Simulation summary

We ran PET-OMat-S (machine-learned potential) on Ir2BaBAs (I4mm) (remark: without LO-TO splitting) and found that its highest optical phonon frequency at Γ is 499 1/cm.
We ran rev-vdW-DF2 on Rh7W (Fm-3m) and found that its density of electronic states g(E) within roughly 0.2 eV on either side of the Fermi level is 0.952 states/eV per atom.
When SnCu2Zr (Fm-3m) is calculated with PBEsol+SOC, the B0 is 131 GPa.
When wurtzite beryllium selenide (sheared by +4.5% between the [1-100] and [11-20] axes) is calculated with GW (G0W0@r2SCAN), the calculated electronic band gap is 4.29 eV. In experiments on unstrained BeSe (F-43m), the band gap is 4.2 eV.